Calculated properties

With vdW-DF-C09, we obtain for the point defect Hf_Ti (site 3 of 3) in Ti-Nb-Ru compound Ti5NbRu6 [I4/mmm, No. 139] (20% Hf doping) a DOS within ~0.4 eV of EF of 0.563 states/eV per atom.

With DFT (PBEsol), we obtain for the neutral point defect Vac_Ta (site 1 of 2) in ordered TaW0.5Mo0.5P2 [Amm2, No. 38] (24-atom simulation cell) a DOS within ~0.4 eV of EF of 0.355 states/eV per atom.

Calculations on TaWS3Se [P3m1] with DFT (PBE) yield a DOS within ~0.4 eV of EF of 0.341 states/eV per atom.

With WC, we obtain for the point defect Cd_In (next to 3 N) in AsGaIn3N3 [Pm, No. 6] (16.7% Cd doping) a DOS within ~0.4 eV of EF of 0.098 states/eV per atom.

With vdW-DF-C09, we obtain for the point defect Ni_Co in Ti-Nb-Co-Al compound TiNbCo3Al3 [R-3m, No. 166] (substituted fraction x = 1/12) a DOS within ~0.4 eV of EF of 0.733 states/eV per atom, a spin polarization near the Fermi level of -0.03 % and a maximum spin magnetic moment on a single atom of 0.033 μB.

Calculations on a neutral O interstitial in SnGe9 [Cm] (30-atom cell) with GFN1-xTB (tight binding) yield a DOS within ~0.4 eV of EF of 0.072 states/eV per atom.

Calculations on the neutral point defect Ru_i in skutterudite LaP12Ru4 (34-atom simulation cell) with DFT (PBEsol) yield a DOS within ~0.4 eV of EF of 0.181 states/eV per atom.

With vdW-DF, we obtain for the hafnium zirconium tantalum nitride HfZrTaN3 [I4mm, No. 107] a DOS within ~0.4 eV of EF of 0.323 states/eV per atom.

Calculations on the tantalum titanium nitride TaTiN2 [P4/mmm, No. 123] with DFT (PBE) yield a DOS within ~0.4 eV of EF of 0.434 states/eV per atom.

Calculations on the tantalum tungsten molybdenum nitride TaW2Mo2N5 [P-6m2, No. 187] with DFT (r2SCAN) yield a DOS within ~0.4 eV of EF of 0.479 states/eV per atom.

Calculations on the neutral point defect Vac_Ta (next to 4 Nb and 4 Ta) in ordered Ta0.75Nb0.25 [Fm-3m, No. 225] (32-atom simulation cell) with DFT (PBEsol) yield a DOS within ~0.4 eV of EF of 1.181 states/eV per atom.

With rSCAN, we obtain for the bismuth selenide Bi2Se [P-3m1, No. 164] (remark: doubtful) a DOS within ~0.4 eV of EF of 0.429 states/eV per atom.

Calculations on Hf2Zr3N5 [C2/m] with DFT (r2SCAN) yield a DOS within ~0.4 eV of EF of 0.318 states/eV per atom.

With GFN1-xTB (tight binding), we obtain for the point defect In_Si (site 2 of 4) in ordered Si1.5Ge0.5C [Pmm2, No. 25] (substituted fraction x = 1/12) a DOS within ~0.4 eV of EF of 0.179 states/eV per atom.

With DFT-LDA, we obtain for the point defect Cl_S (site 1 of 3) in NbS3SeSn [P3m1, No. 156] (16.7% Cl doping) a DOS within ~0.4 eV of EF of 0.391 states/eV per atom.

Calculations on the point defect Al_Si (next to 2 Ge and 6 Pt) in ordered PtGe0.5Si0.5 [Pm, No. 6] (12.5% Al doping) with DFT (r2SCAN) yield a DOS within ~0.4 eV of EF of 0.236 states/eV per atom.

With r2SCAN+rVV10, we obtain for Au substituting for Cu (next to 8 Al, 5 Cu and 1 Ir) in IrCu5Al6 [Pmmm] (1 in 10) a DOS within ~0.4 eV of EF of 0.217 states/eV per atom.

With DFT (PBEsol), we obtain for Be2AlNi3 [P-3m1] a DOS within ~0.4 eV of EF of 0.490 states/eV per atom.

Calculations on a neutral Co interstitial in CoNi3Si8 [Pm-3m] (24-atom cell) with DFT (PBEsol) yield a DOS within ~0.4 eV of EF of 0.235 states/eV per atom.

With DFT (PBE), we obtain for the point defect Ni_Co (next to 12 Co) in Co-Cu compound Co3Cu [P-6m2, No. 187] (8.33% Ni doping) a DOS within ~0.4 eV of EF of 0.972 states/eV per atom, a spin polarization near the Fermi level of -65.09 %, a total spin moment per cell of 18.64 μB and a maximum spin magnetic moment on a single atom of 1.648 μB.

With DFT-LDA, we obtain for Al2Ga4N3P3 [Cm, No. 8] (remark: doubtful) a DOS within ~0.4 eV of EF of 0.029 states/eV per atom.

Calculations on the point defect Cl_I (site 2 of 2) in ordered RuBr1.5I1.5 [Amm2, No. 38] (substituted fraction x = 1/12) with PBE+D3(BJ) (remark: doubtful) yield a DOS within ~0.4 eV of EF of 0.630 states/eV per atom.

Calculations on the point defect Pt_Ru in ruthenium nickel silicide RuNiSi4 [Cmmm, No. 65] (+3% biaxial strain in the (110) plane (cubic {100}), 1 in 4 substituted) with DFT (PBE) yield a DOS within ~0.4 eV of EF of 0.285 states/eV per atom.

Calculations on Ga4Sb3P [P-43m] with DFT (r2SCAN) yield a DOS within ~0.4 eV of EF of 0.030 states/eV per atom.

With DFT-LDA, we obtain for the point defect Ga_Si (site 4 of 5) in ordered Sn0.375Si0.625 [P3m1, No. 156] (substituted fraction x = 1/20) a DOS within ~0.4 eV of EF of 0.182 states/eV per atom.

With DFT (PBEsol), we obtain for the neutral point defect Al_Cu in Ru-Cu-Al compound RuCu2Al6 [P-3m1, No. 164] (36-atom simulation cell) a DOS within ~0.4 eV of EF of 0.349 states/eV per atom.

With RPBE, we obtain for hcp Rh [P63/mmc] a DOS within ~0.4 eV of EF of 1.736 states/eV per atom.

Calculations on the platinum palladium silicide PtPdSi2 [P2_1/m, No. 11] with SCAN yield a DOS within ~0.4 eV of EF of 0.256 states/eV per atom.

With DFT (PBEsol), we obtain for the neutral point defect Vac_Au in Au-Cu-Sn compound AuCuSn2 [P-6m2, No. 187] (32-atom simulation cell) (remark: doubtful) a DOS within ~0.4 eV of EF of 0.353 states/eV per atom.

With BLYP, we obtain for a two-dimensional (2D) nanosheet of zirconium vanadium sulfide ZrVS4 a DOS within ~0.4 eV of EF of 0.474 states/eV per atom, a spin polarization near the Fermi level of 81.26 % and a maximum spin magnetic moment on a single atom of 1.014 μB.

Calculations on the titanium niobium nitride Ti2NbN3 [I4/mmm, No. 139] with DFT-LDA yield a DOS within ~0.4 eV of EF of 0.441 states/eV per atom.

With WC, we obtain for the point defect Ge_Si (next to 2 Co and 2 Ni) in cobalt nickel silicide CoNi2Si6 [Immm, No. 71] (16.7% Ge doping) a DOS within ~0.4 eV of EF of 0.223 states/eV per atom.